Meep, on r²SCAN with the gap of HSE06 gives Dy6SbO12 in R-3, #148 a wire-grid polarizer extinction ratio at 193 nm of 5.3 dB and a WGP transmission T (λ = 193 nm) of 70 %.
Meep, on r²SCAN+U with the gap of HSE06 predicts that Cu3WO6 in Ia-3, #206 has a wire-grid polarizer extinction ratio at 193 nm of 18.5 dB and a WGP transmission T (λ = 193 nm) of 27 %.
Meep, on r²SCAN+rVV10 with the gap of HSE06 predicts that Ag2CuTaSe4 in P-42m, #111 has a wire-grid polarizer extinction ratio at 193 nm of 32.6 dB and a WGP transmission T (λ = 193 nm) of 29 %.
Meep, on r²SCAN with the gap of HSE06 gives Ba4La4AlTi7O21N3 in P1 a wire-grid polarizer extinction ratio at 193 nm of 47.5 dB and a WGP transmission T (λ = 193 nm) of 28 %.